According to LAK on r²SCAN geometries, an O atom (bonded to 2 In and 2 Zn at 1.95 to 2.23 Å) in amorphous In-Zn oxide (In:Zn = 1:1) (defect-free, quenched sample 3) (remark: such values missed their lab check; a learned potential made the glass) has an electric quadrupole coupling constant C_Q of the O-17 nucleus of -2.21 MHz. According to DFT (r2SCAN), an O atom (bonded to 2 In and 2 Ga; 4.00 Å from the defect) at interstitial H (charge -1; as a hydroxyl; nearest metals Ga at 2.3 Å, Ga at 2.4 Å, Ga at 2.5 Å, In at 2.5 Å and In at 2.8 Å) in amorphous In-Ga-Zn oxide (In:Ga:Zn = 2:3:1) (remark: such values missed their lab check; a learned potential made the glass; it may ionize in a larger cell; metals trap two of the electrons, and in HSE06 such forms are almost never as stable as charge +1) has an electric quadrupole coupling constant C_Q of the O-17 nucleus of -2.26 MHz and a quadrupole asymmetry parameter η of 0.67. According to HSE06 (relaxed in HSE06), the Cl_O defect in a-In-Ga-Zn-O with a cation ratio of In:Ga:Zn = 1:2:1 (on the site of the oxygen atom that had bonds of 1.85, 1.94 and 2.27 Å to Ga, Zn and In, E_F at the bottom of the conduction band, with respect to ½Cl2 and ½O2) (remark: a learned potential made the glass; not checked against measurements; one site in one model) has an E_f (q = +1) of 1.27 eV and an E_f (q = -1) of 2.58 eV. At the transition-state theory on ωB97M-V//r²SCAN+rVV10 level, the reaction H* + H* → H2(g) (recombinative desorption; both atoms leave one Ge atom) with both atoms from the first of two neighbouring top atoms that aren't dimerised (GeH-H and SnH-H) on Ge(001)-2x1:H (2.56 nm² supercell) (remark: r2SCAN+rVV10 missed its lab check on barriers) shows a log10 of the rate constant in s⁻¹ at 300 °C of -1.7, a log10 of the rate constant in s⁻¹ at 400 °C of 0.6 and a log10 of the rate constant in s⁻¹ at 500 °C of 2.3. According to r²SCAN+rVV10//rev-vdW-DF2, an adlayer of CH3O on Ir(111) (1.03 nm² cell) has an average formation energy per adsorbate at a coverage of 8.7 nm⁻², relative to gas-phase CH4, H2O and H2 of 1.27 eV, an average formation energy per adsorbate at a coverage of 9.7 nm⁻², relative to gas-phase CH4, H2O and H2 of 1.40 eV and an average formation energy per adsorbate at a coverage of 10.7 nm⁻², relative to gas-phase CH4, H2O and H2 of 1.54 eV. According to binary-encounter-Bethe (BEB) theory on Hartree-Fock orbitals with an ωB97M-V threshold, gaseous AlCl3(OH2) (name: aquatrichloroaluminium) (remark: not checked against measurements) has a maximum total EI cross section of 13.8 Å² and an electron impact energy at maximum σ_ion of 72 eV. At the HSE06 at r²SCAN's lattice level, Al-site P in alpha-Al2O3 in No. 167 (charge 0, C3 symmetry, atom: the defect's P, with 3 O as neighbours) shows an ω_E (stiffest axis, all other atoms clamped, 80-site cell, 1 k-point) of 478 1/cm. At the r²SCAN+rVV10 level, the band of the bend of SiH bonded to Ge and two Si (2 modes per cell) at the reacting site after the step SiH4(g) → SiH3* + H* (at the two atoms of one dimer (bare Si and bare Ge)) on Si(001)-2×1 with all other surface sites capped by H (2.4 nm² surface cell) (remark: the product may have lower forms) shows a lowest harmonic normal-mode frequency within the band of 615 1/cm and a harmonic wavenumber of the highest mode in the band of 626 1/cm. At the B2GP-PLYP-D3(BJ)//ωB97X-D3(BJ) level, the gas-phase dissociation NBr → N + Br (remark: not checked against measurements) shows a BDE at 0 K of 2.04 eV. At the hybrid DFT (HSE06) level, Ti on Ga's site in wurtzite GaN in P63mc (charge 0, spin 1/2, about Cs symmetry, nucleus: N with 3 Ga at 1.93 to 1.94 Å and 1 Ti at 2.01 Å, 2.01 Å from the atom with the most spin, mean of 2 alike) shows an isotropic hyperfine parameter A_iso of ¹⁴N of -3.55 MHz, an axial part b of the ¹⁴N hyperfine interaction (A∥ = a_iso + 2b) of 0.57 MHz, an e²Qq/h (¹⁴N) of -1.66 MHz, a η of 0.18, an atomic spin population (Voronoi partitioning) of 0.012 electrons and a site-projected net spin of s character (PAW sphere) of -0.001 electrons. At the transition-state theory on r²SCAN+rVV10 level, the reaction Ru(tmm)(CO)3 → Ru(tmm)(CO)2* + CO (Ru(tmm)(CO)3 = tricarbonyl(trimethylenemethane)ruthenium) at a full inhibitor layer of (3-aminopropyl)triethoxysilane (bound by APTES + H* → SiC7H18NO2* + C2H6O; 1.4 per nm²), less one molecule per cell, on a-SiO2 slab with 4.1 surface OH per nm² (at a gas pressure of 10 Pa, in a 1.45 nm² simulation cell) (remark: not checked against measurements; one patch of a glass that a learned potential made; the slab has a lower form; with estimated vibrations) shows a log10 of the net turnover frequency in s⁻¹ at 150 °C, neglecting competing reactions of -14.3, a log10 of the net turnover frequency in s⁻¹ at 250 °C, neglecting competing reactions of -11.9 and a log10 of the net turnover frequency in s⁻¹ at 350 °C, neglecting competing reactions of -10.2. At the r²SCAN ΔSCF on r²SCAN+rVV10 geometries level, an O atom (in ClMoO2; bonded to Mo, and to In of the surface; one of 2 alike) of the adsorbed product of the step O-H* + MoO2Cl2 → O-MoO2Cl* + HCl on hydroxylated bixbyite In2O3(111) surface with 3.4 bridging OH groups per nm² (surface concentration Γ = 0.56 nm⁻²) (remark: not checked against measurements; the product may have lower forms) shows an initial-state term of ΔE_B(O 1s) relative to O attached to Mo in MoO2Cl2 gas of -1.15 eV. At the r²SCAN+rVV10//rev-vdW-DF2 level, SiN(CH3)2 adsorbed on the Si-terminated (112) surface of tetragonal WSi2 (remark: the same calculation in rev-vdW-DF2 missed its lab check) shows an E_f (vs. CH4(g), NH3(g), SiH4(g), H2(g)) of 1.11 eV. At the DD-RSH-CAM level, an interstitial Au atom in GaInZnO4 in No. 160 (remark: this charge state isn't settled) shows a shortest Au–O separation, defect charge +1 of 1.95 Å. According to r²SCAN + T-matrix and Boltzmann transport, a substitutional Y atom in C in No. 227 (charge 0, 1 unpaired e⁻, defect conc. 1E20/cm³) (remark: this method missed its lab check; leaves out scattering by the defect's spin or reorientation; rough, as a distortion around the defect is nearly unstable) has a lattice thermal conductivity κ_L at room temperature in the mass-only approximation for defect scattering of 565 W/(m K) and a lattice thermal conductivity at room temperature with defect scattering from force-constant changes only of 406 W/(m K). At the rev-vdW-DF2 level, O2_ads → 2 O_ads on Rh(111) (CH2CHCH2 precoverage = 3.0 nm⁻²) (supercell area of 1.01 nm²) (remark: this method missed its lab check on clean surfaces' barriers; the clean surface's value is doubtful) shows a TS energy shift, covered minus clean surface, gas-referenced of -0.19 eV. According to optB88-vdW//rev-vdW-DF2, SiHBr3 adsorbed on the Si-terminated (112) surface of tetragonal MoSi2 (remark: the same calculation in rev-vdW-DF2 missed its lab check on binding energies) has a harmonic Gibbs free energy of adsorption at 10 Pa and 200 °C of 0.67 eV, a harmonic Gibbs free energy of adsorption at 10 Pa and 300 °C of 0.92 eV and a harmonic Gibbs free energy of adsorption at 10 Pa and 400 °C of 1.17 eV. At the G0W0 from r²SCAN + r²SCAN relaxation energies level, an interstitial C atom in Al7ScN8 in No. 8 (atomically ordered alloy) (remark: a lower state may be missing; an unsure finite-size correction; the host's gap may be too narrow; not converged with the cell's size; not checked against measurements) shows a trap level E_t − E_v (+4/+3) of 1.33 eV and a trap level E_t − E_v (+3/+2) of 1.54 eV. At the B2GP-PLYP-D3(BJ)//ωB97X-D3(BJ) level, dissociative electron capture by gaseous BHFCl to give BHF⁻ and atomic chlorine (remark: not checked against measurements) shows a 0 K thermochemical threshold energy of 5.06 eV. At the scalar-relativistic r²SCAN level, a pair of neutral Cu and Zr atoms in vacuum (lowest-energy state found, classical scattering from the repulsive branch, as a function of c.m. collision energy) (remark: not checked against measurements) shows a momentum-transport cross section for collisions at 100 eV of 3.83 Å², a momentum-transport cross section for collisions at 300 eV of 2.42 Å², a momentum-transport cross section for collisions at 1000 eV of 1.38 Å² and a momentum-transport cross section for collisions at 3000 eV of 0.734 Å². According to DFT (r2SCAN), O vacancy in the vicinity of the a-InGaZnO4/a-SiO2 interface (model no. 2) (depth 4.2 Å in a-InGaZnO4 from interface 1, site with 3 Ga bonds, Fermi level at the a-InGaZnO4 valence-band maximum, referenced to O2 molecules) (remark: one site in one model; not checked against measurements) has an E_f (q = +1) of 3.36 eV and an E_f (q = 0) of 4.61 eV. According to RPBE on rescaled PBEsol geometries, (0001) cleavage through a layer of substitutional In on Co sites in Co in No. 194 (In coverage 4.78 atoms nm⁻² or 1 per 4 primitive 1×1 cells, no net cell charge, cleavage through a 1.98 Å interlayer gap) (remark: the same calculation in PBEsol missed its lab check) has a change in relaxed work of separation per In atom (bulk-to-surface segregation energy, negative if embrittling) of -2.18 eV and a relative change in relaxed cleavage energy compared with the pristine crystal of -42.0 %. At the transition-state theory on optB88-vdW//r²SCAN+rVV10 level, the reaction Si(nBu)(OH)3 → Si(nBu)(OH)2* + OH* (Si(nBu)(OH)3 = butyltrihydroxysilane) on TiN(100) (clean surface) (at a gas pressure of 10 Pa, in a 1.16 nm² simulation cell) (remark: r2SCAN+rVV10 missed its lab check on sticking probabilities; the product can fall back, so it assumes a further step that takes 1 s; with estimated vibrations) shows a log10 of the net turnover frequency in s⁻¹ at 150 °C, neglecting competing reactions of -3.4, a log10 of the net turnover frequency in s⁻¹ at 250 °C, neglecting competing reactions of -2.6, a log10 of the net turnover frequency in s⁻¹ at 350 °C, neglecting competing reactions of -4.3 and a log10 of the net turnover frequency in s⁻¹ at 450 °C, neglecting competing reactions of -5.9. At the HISS level, interstitial H near the interface of SiO2 on Si0.75Ge0.25(001) strained to Si (1.0 Å into the Si0.75Ge0.25 from interface 2, bonded to 1 O at charge +1, bonded to 1 Si at charge -1) (remark: one site in one model; shallow levels aren't counted; its depth differs with its charge) shows an equilibrium trap charge state with the Fermi level at E_v of Si0.75Ge0.25 of 1 e and a stable charge state at the CBM of Si0.75Ge0.25 of -1 e.